{"compound": "N₄O₂Zr₅", "space_group": "No. 12", "method": "r2SCAN meta-GGA", "formation energy [eV per atom]": -2.2}
{"compound": "As₇S₄₈Sb₂₄Sc", "space_group": "No. 8", "method": "r2SCAN+D4", "formation energy [eV per atom]": -0.3}
{"compound": "In₅Pb", "space_group": "No. 65", "method": "r2SCAN meta-GGA", "formation energy [eV per atom]": 0.0}
{"compound": "GeSe2", "space_group": "P42/nmc", "method": "r2SCAN+rVV10", "formation energy [eV per atom]": -0.3, "lab value": "GeSe2 (phase not stated): formation enthalpy -93.2 kJ/mol (298.15 K)"}
{"compound": "AsKS₂", "space_group": "No. 9", "method": "r2SCAN meta-GGA", "formation energy [eV per atom]": -0.8}
{"compound": "CuGaMg₂S₄", "space_group": "No. 121", "method": "r2SCAN+rVV10", "formation energy [eV per atom]": -1.2}
{"compound": "Mg₁₆O₂₄PtSr₇", "space_group": "No. 42", "method": "PBE0", "formation energy [eV per atom]": -2.6}
{"compound": "CaGaP", "space_group": "No. 129", "method": "r2SCAN meta-GGA", "formation energy [eV per atom]": -0.8}
{"compound": "BaO₄Sn₃", "space_group": "No. 190", "method": "r2SCAN+rVV10", "formation energy [eV per atom]": -1.9}
{"compound": "AlAsGa₂Te₃", "space_group": "No. 8", "method": "r2SCAN+rVV10", "formation energy [eV per atom]": -0.4}
{"compound": "C₂Hf₂Ti", "space_group": "No. 12", "method": "r2SCAN meta-GGA", "formation energy [eV per atom]": -0.9}
{"compound": "ErNd₅S₈", "space_group": "No. 82", "method": "r2SCAN+rVV10", "formation energy [eV per atom]": -2.4}
{"compound": "CoInLa₄", "space_group": "No. 216", "method": "r2SCAN+rVV10", "formation energy [eV per atom]": -0.2}
{"compound": "AuCaGe", "space_group": "No. 62", "method": "r2SCAN meta-GGA", "formation energy [eV per atom]": -0.8}
{"compound": "Ba₂O₂₄Ti₁₁", "space_group": "No. 1", "method": "HSE06 hybrid DFT", "formation energy [eV per atom]": -3.2}
{"compound": "Cs₃CuS₂", "space_group": "No. 167", "method": "r2SCAN meta-GGA", "formation energy [eV per atom]": -1.1}
{"compound": "I₃La₃P", "space_group": "No. 214", "method": "r2SCAN meta-GGA", "formation energy [eV per atom]": -1.7}
{"compound": "LiN₃Zr₂", "space_group": "No. 63", "method": "r2SCAN meta-GGA", "formation energy [eV per atom]": -1.6}
{"compound": "S₂SeZr₂", "space_group": "No. 70", "method": "r2SCAN+rVV10", "formation energy [eV per atom]": -1.8}
{"compound": "Ag₈GaLa₇O₁₆", "space_group": "No. 8", "method": "B3LYP", "formation energy [eV per atom]": -2.3}
{"compound": "OsTa", "space_group": "No. 221", "method": "r2SCAN meta-GGA", "formation energy [eV per atom]": -0.3}
{"compound": "SiTa₃", "space_group": "No. 86", "method": "DFT (PBEsol)", "formation energy [eV per atom]": -0.5, "lab value": "formation enthalpy -37 kcal/mol (298 K)"}
{"compound": "AsBa₂HoO₆", "space_group": "No. 225", "method": "r2SCAN meta-GGA", "formation energy [eV per atom]": -2.9}
{"compound": "Hf₂O₆W", "space_group": "No. 12", "method": "r2SCAN+U+rVV10", "formation energy [eV per atom]": -3.1}
{"compound": "C₂Ti₃Zn MAX phase", "method": "r2SCAN meta-GGA", "formation energy [eV per atom]": -0.8}
{"compound": "HfN₄SrZr₂", "space_group": "No. 160", "method": "r2SCAN meta-GGA", "formation energy [eV per atom]": -1.8}
{"compound": "CaPd5Ge2", "space_group": "Immm", "method": "r2SCAN meta-GGA", "formation energy [eV per atom]": -0.6}
{"compound": "CdZn4TeSe4", "space_group": "I-4m2", "method": "r2SCAN+rVV10", "formation energy [eV per atom]": -0.7}
{"compound": "Cu₂MgSSe₃Si", "space_group": "No. 31", "method": "r2SCAN meta-GGA", "formation energy [eV per atom]": -0.7}
{"compound": "LiBiO3", "space_group": "Pccn", "method": "HSE06 hybrid DFT", "formation energy [eV per atom]": -1.2}
{"compound": "MnO₃₂Sr₁₆V₇", "space_group": "No. 12", "method": "r2SCAN+U", "formation energy [eV per atom]": -3.0}
{"compound": "BaGaMg₂Si", "space_group": "No. 107", "method": "r2SCAN meta-GGA", "formation energy [eV per atom]": -0.4}